Crystal, Space group, System, Functional, Remark, Result
interstitial-type O defect near the boundary of non-crystalline HfO2 on non-crystalline In3GaZn2O8, -, "5.8 Å into the amorphous In3GaZn2O8 from interface 2, bonded to 1 O at charge +2, bonded to 1 Ga + 2 In + 1 Zn at charge -2", TASK, one site in one model; a metastable level in HSE06; the glass itself may hold the carrier; includes a wider rearrangement of the stack; the defect moves or rebonds away from this site; not converged with the cell's size; the same calculation in HSE06 missed its lab check, transition level above valence band of amorphous In3GaZn2O8 (+2/+1) 0.78 eV
parallel bilayer InSe sliding from the AbbA BccB to the AbbA CaaC configuration, -, "at -2% biaxial strain, sites lettered from the bottom, anions in capitals", optB86b-vdW, not checked against measurements; sensitive to the choice of valence shells, energy of a shear domain wall (Frenkel-Kontorova model) 0.616 eV/nm; energy of a tensile domain wall (Frenkel-Kontorova model) 1.050 eV/nm; width of a tensile domain wall (Frenkel-Kontorova model) 6.09 nm
Cl substituting for Al at the coincidence interface of Al3Sc(111) with N-terminated TiN(111), -, "one solute atom per 0.87 nm², matched at 1:4 surface cells, rotated by 0°, TiN strained by -3.4% and -3.4%", r²SCAN, "not checked against measurements; an idealized interface, with no sites tried inside the TiN", segregation energy from a substitutional site in bulk Al3Sc (negative if bound) (most stable site) -0.88 eV
HF adsorbed on β-Si3N4(0001) with 6.0 Cl and 6.0 NH per nm², -, "coverage 0.67 per nm², intact", r2SCAN+rVV10, "at best metastable, as a reacted form is lower in r2SCAN+rVV10", deformation energy of the surface 0.01 eV; deformation energy of the adsorbate 0.00 eV; interaction energy of the deformed adsorbate and surface -0.20 eV; nonlocal dispersion term of the adsorption energy -0.06 eV; zero-point energy change on adsorption 0.04 eV; highest harmonic wavenumber of the adsorbate 3899 cm-1
"hydroxylated anatase TiO2(001), with 4.7 terminal OH per nm², after replacing 0.8 OH per nm² by F", -, 1.28 nm² cell, r2SCAN+rVV10, -, number of broken back bonds in the cell 0.0
clean NiSi(010) surface (indexed in Pnma with b as the shortest axis), -, "surface Si atom (bonded to 4 Ni and Si, and to C of the adsorbate; level with the adsorbate-free surface's top heavy atom) beside intact adsorbed acetic acid, coverage 0.89 per nm²", r2SCAN+rVV10, "the thin slab distorts; the surface is metastable, as it has a lower form; at best metastable, as a reacted form is lower", shortest bond length Si-Ni 2.31 Å; longest bond length Si-Ni 2.35 Å; bond length Si-Si 2.55 Å; bond length Si-C (to the adsorbate) 1.99 Å
amorphous InGaZnO4 of low density (5.53 g/cm³), -, "H atom (neighbours Ga at 1.62 Å (which has 3 O), In at 2.11 Å (5 O); nearest O at 2.73 and 2.77 Å) at an O vacancy holding two H (charge +2; as one H on metal and a hydroxyl; the missing O was bonded to 3 In and 1 Ga; nearest metals Ga at 1.9 Å, In at 2.3 Å, In at 2.4 Å, In at 2.6 Å and In at 3.5 Å)", LAK on r2SCAN geometries, "such values missed their lab check, which had only other elements; a learned potential made the glass; includes a lasting rearrangement of the glass", quadrupole coupling C_Q of ²H 0.068 MHz; field-gradient asymmetry η 0.25
reaction Cu(dmap)* + H* → Cu* + Hdmap* on Cu(111), -, "Hdmap: 1-dimethylamino-2-propanol, dmap: 1-dimethylamino-2-propoxide", harmonic transition-state theory on rev-vdW-DF2, "this method missed its lab check on barriers; the saddle is only one stage's, and another may be higher; DFT didn't follow the whole path", "log10 of the forward rate constant in s⁻¹ (200 °C, per site at unit coverages) 5.2; log10 of the forward rate constant in s⁻¹ (300 °C, per site at unit coverages) 6.7; log10 of the forward rate constant in s⁻¹ (400 °C, per site at unit coverages) 7.7; log10 of the backward rate constant in s⁻¹ (300 °C, per site at unit coverages) 11.4"
monoclinic HfO2, "P21/c, no. 14", "Y on the Hf site, charge +1, spin 1, about C1 symmetry, nucleus: O with 3 Hf at 2.05 to 2.16 Å, 2.67 Å from the atom with the most spin", r2SCAN on HSE06 geometries, "a lower, rearranged state exists", quadrupole coupling eQVzz/h of ¹⁷O 0.99 MHz; net spin on the atom (in its Voronoi cell) 0.075 electrons
clean (0001) surface of ruthenium in comparison with amorphous TiO2 bearing 4.1 OH per square nanometer, -, "initial uptake of TiCl4 with no inhibitor, precursor at 10 Pa", transition-state theory on rev-vdW-DF2//r2SCAN+rVV10 (no better than guessing on published processes), "this method missed its lab check on sticking probabilities; first steps on ideal surfaces, not a film's selectivity; one patch of a glass that a learned potential made; this approach missed its lab check on selectivity; uptake on Ru(0001) may be too high; uptake on TiO2 may be too high", log10 of the uptake rate on Ru(0001) over that on TiO2 (150 °C) 0.0; log10 of the uptake rate on Ru(0001) over that on TiO2 (250 °C) 0.0; log10 of the uptake rate on Ru(0001) over that on TiO2 (350 °C) 0.0
"Si(100)-(2×1), with one H on each dimer atom", -, "band of the rock of CH3 bonded to Si (mixed with the antisymmetric Si-C stretch of CH3 bonded to Si; the 3rd highest in wavenumber of 3 such; 3 modes per cell) at the reacting site after the step Si-H* + SiMe3Cl → Si-SiMe3* + HCl, 1.2 nm² cell", r2SCAN+rVV10, "not checked against measurements; this method's intensities are noisy on Si and Ge, and weak ones by twofold or more; the product may have lower forms", "infrared intensity (per cell, field normal to the surface) 0.3 km/mol"
monoclinic ZrO2, P21/c, "vacancy of Zr, charge -3, spin 1/2, about C1 symmetry, nucleus: O with 2 Zr at 1.92 to 1.96 Å, 2.86 Å from the atom with the most spin", PBEsol on HSE06 geometries, this charge is never the stable one, isotropic ¹⁷O hyperfine coupling a -3.84 MHz; axial ¹⁷O hyperfine coupling b (A∥ = a + 2b) -3.91 MHz; quadrupole coupling eQVzz/h of ¹⁷O 1.34 MHz; net spin on the atom (in its Voronoi cell) 0.022 electrons
polar Pca2₁ phase of HfO2 with 6.25 cat.% La and compensating vacancies on 1.56% of O sites, -, "stress-free, one quasi-random Hf30La2O63 cell, lowest unconstrained path found for polarization reversal in 32 formula units", r2SCAN+rVV10, -, volume per cation site (at the transition state) 33.44 Å³; calculated band gap (at the transition state) 4.12 eV
the gas-phase reaction SiH3Cl → SiH2 + HCl, -, -, ωB97M-V, this method missed its lab check on main-group barriers; the saddle lies below the separated products, activation enthalpy at 298 K (one step) 302.8 kJ/mol; activation entropy at 298 K and 1 bar (one step) 17 J/(mol K)
N at the Σ11 (113)[1-10] symmetric tilt grain boundary in bcc Mo, -, one solute atom per 0.99 nm², RPBE, only its sign in r2SCAN was checked against measurements, Rice-Wang change in the work of separation per solute atom (negative if embrittling) (solute left where the cleavage finds it) 0.18 eV
amorphous SiO2 surface bearing 4.1 OH groups per nm², -, "reaction O-H* + HfCp2Cl2 → O-Hf(C5H5)2Cl* + HCl (HfCp2Cl2 = dichlorobis(cyclopentadienyl)hafnium) at a full inhibitor layer of acetic acid (bound by AcOH + OH* → C2H3O2* + H2O; 3.4 per nm²), 1.45 nm² cell, gas at 10 Pa", transition-state theory on HSE06-D3(BJ)//r2SCAN+rVV10, not checked against measurements; a spectator ligand has slipped on or left its metal; an unconfirmed saddle; one patch of a glass that a learned potential made; the slab has a lower form; with estimated vibrations, "log10 of the net rate per site in s⁻¹, ignoring competing reactions (150 °C) -26.1; log10 of the net rate per site in s⁻¹, ignoring competing reactions (250 °C) -21.8; log10 of the net rate per site in s⁻¹, ignoring competing reactions (350 °C) -18.8"
reaction Ru(chd)* → Ru* + chd* on Ru(10-15), -, "chd: 1,3-cyclohexadiene", rev-vdW-DF2, -, Ru-C distance in the transition state (breaking bond) 3.47 Å; magnitude of the transition state's imaginary frequency (rigid slab) 102 cm-1; net Bader charge on the adsorbate in the transition state -0.36 e; zero-point correction to the forward barrier 0.01 eV
TaC, "Fm-3m, no. 225", "Al diffusing by the vacancy mechanism, on C's site, paired with a vacancy of C, rich limits set by the pure elements or spontaneous vacancies, ignoring other compounds", RPBE on r2SCAN geometries, the same calculation in r2SCAN missed its lab check; diffusion in real samples may be far faster, activation energy of diffusion with equilibrium vacancies (Ta-rich) 1.98 eV; activation energy of diffusion with equilibrium vacancies (C-rich) 2.39 eV
(N2)_S in free-standing monolayer 2H-WS2, -, -, HSE06, "the same atoms are lower as another defect; such sites, shapes and spins missed their lab check", net spin moment (charge +1) 1 μB; net spin moment (charge 0) 2 μB; net spin moment (charge -1) 1 μB
Rh, "Fm-3m, no. 225", "under a constant hydrostatic pressure of 4 GPa, in tension along [100], other stresses relaxed, stress and strain counted from the hydrostatic state", r²SCAN, "run without spin, though a magnetic state lies lower at the highest stress", "lowest phonon frequency (over a small supercell's wavevectors without the translations, negative if imaginary, at 10% tensile strain) 1.65 THz"
(0001)-oriented α-Al2O3 with a hydroxylated surface (15.3 bridging OH sites/nm²), -, "band of the bend of OH bonded to two Al (the higher in wavenumber of 2 such; 4 modes per cell) at the reacting site before the step O-H* + Hf(OMe)4 → O-Hf(OMe)3* + MeOH, 1.4 nm² cell", PBEsol, "not checked against measurements; rough, from few k-points", "infrared intensity (per cell, summed over both in-plane directions) 450 km/mol"
Mo substituting for Co at the Σ11 (113)[1-10] symmetric tilt grain boundary in fluorite CoSi2, -, 1.07 solute atoms per nm², LAK + Landauer transport, the same calculation in r2SCAN missed its lab check on pure metals' clean boundaries; may not be converged, specific resistance added to the clean boundary's -0.12 fΩ m²; specific resistance 1.95 fΩ m²; mean electron reflection probability 60.7 %; Landauer conductance per area 0.3120 ×10¹⁵ S/m²
corundum-type Ga2O3, -, interstitial Al, HSE06, a further charge may be stable; a lower state may be missing; this method missed its lab check, highest stable charge 3 e; lowest stable charge 0.00 e
CpH adsorbed on Al-terminated θ-CuAl2(001), -, -, optB88-vdW//rev-vdW-DF2, the same calculation in rev-vdW-DF2 missed its lab check on binding energies, harmonic free energy of adsorption at 10 Pa (200 °C) -0.21 eV; harmonic free energy of adsorption at 10 Pa (300 °C) 0.07 eV; harmonic free energy of adsorption at 10 Pa (400 °C) 0.34 eV
Ge-substituted Ta(110) with 25% Ge in the first atomic layer, -, -, r2SCAN+rVV10, the clean slab's structure differs between functionals; the added element's arrangement is assumed, d-band centre of top-layer Ta relative to the Fermi level 1.08 eV
reaction AlH2(CH3CH(CH3)O)* → AlH(CH3CH(CH3)O)* + H* on Al-terminated γ-TiAl(110), -, -, optB88-vdW//rev-vdW-DF2, this method puts whole depositions too far uphill, reaction energy (each species adsorbed separately) -0.41 eV
Si-Ge bond breaking by H2F3⁻(aq) in SiGe modeled as a Si(GeH3)(OH)2-GeH3 cluster, -, "3 further explicit waters, etchant at 1 mol/L, associative path", ωB97M-V/SMD//B3LYP-D4, this method missed its lab check; the change with temperature is unreliable; ωB97M-V's barriers for Ge and SiGe are far above those from measured etch rates, "Gibbs energy barrier at 80 °C (largest rise from the reactants or any minimum reached first) 53.6 kJ/mol; log10 of the Eyring rate per bond in s⁻¹ (80 °C, 1 mol/L of etchant) 4.9"
wurtzite AlN doped with 8.33% Y on the cation sites, -, "(0001) film at +1% biaxial strain, one quasi-random Al44Y4N48 cell, single domain", r²SCAN, not checked against measurements, "piezoelectric constant e33 1.85 C/m²; piezoelectric constant e31 -0.58 C/m²; piezoelectric constant e15 -0.25 C/m²; piezoelectric constant e31,f of a clamped film -1.24 C/m²"
amorphous InGaZnO_x (In/Ga/Zn molar ratio 1/4/1), -, "O atom (bonded to 3 Ga; 2.96 Å from the defect) at an O vacancy (charge 0; the missing O was bonded to 3 Ga; nearest metals Ga at 1.5 Å, Ga at 1.7 Å, Ga at 2.3 Å, Ga at 3.1 Å and Zn at 3.1 Å)", HSE06 on r2SCAN geometries, such values missed their lab check; a learned potential made the glass, quadrupole coupling C_Q of ¹⁷O 5.08 MHz
gaseous HfMeF2, -, name: difluoro(methyl)hafnium, ωB97X-D3(BJ), -, Hirshfeld charge on the Hf atom 0.77 e; Hirshfeld charge on the methyl ligand -0.20 e; Hirshfeld charge on each F atom -0.29 e; Hirshfeld spin population on the Hf atom 0.94; Hirshfeld spin population on the methyl ligand 0.04; Hirshfeld spin population on each F atom 0.01
the gas-phase dissociation ZrHF → ZrF + H, -, -, ωB97M-V//ωB97X-D3(BJ), not checked against measurements; a ground state's spin is unsure, bond dissociation energy at 0 K 2.94 eV
N in place of one Ti atom 0.2 Å below the TiN(100) surface, -, N relaxes off the site, rev-vdW-DF2, "this method missed its lab check on pure metals; metastable, as the impurity lies over 1 eV lower away from the site", "substitution energy (N taken from gaseous NH3 minus 3/2 H2, Ti returned to solid Ti) 6.89 eV"